Simulation summary

compound	case	method	remark	result
a-SiO2 with a surface OH coverage of 4.1 per nm²	MoO2Cl2 adsorbed on a full inhibitor layer of pivalic acid (bound by tBuCOOH + OH* → C5H9O2* + H2O; 2.8 per nm²), less one molecule per cell,, at a gas pressure of 10 Pa, in a 1.45 nm² simulation cell	transition-state theory on ωB97M-V//r2SCAN+rVV10	not checked against measurements; one patch of a glass that a learned potential made; the slab has a lower form; with estimated vibrations	base-10 logarithm of the equilibrium fractional coverage of the intact adsorbate at 400 °C, without reactions -8.7
amorphous Si3N4 with 4.3×10¹⁴ cm⁻² NH2 and 4.3×10¹⁴ cm⁻² NH	dimethylbis(methylcyclopentadienyl)hafnium adsorbed on a full inhibitor layer of acetic acid (bound by AcOH + NH2* → C2H3O2* + NH3; 4.3 per nm²), less one molecule per cell,, at a gas pressure of 10 Pa, in a 1.16 nm² simulation cell	transition-state theory on HSE06-D3(BJ)//r2SCAN+rVV10	not checked against measurements; crowded by its periodic images; one patch of a glass that a learned potential made; the slab has a lower form; with estimated vibrations	base-10 logarithm of the equilibrium fractional coverage of the intact adsorbate at 250 °C, without reactions -5.9